Within r2SCAN meta-GGA, F interstitial defect in amorphous InGaZnO4 (charge -1, as a fluoride ion, with F bonded to Zn at 2.03 Å, Zn at 2.06 Å, In at 2.23 Å) (remark: a learned potential made the glass) is found to have a highest harmonic vibrational frequency of the defect atoms (host fixed) of 390 cm-1 and a Bader charge of that F of -0.79 e.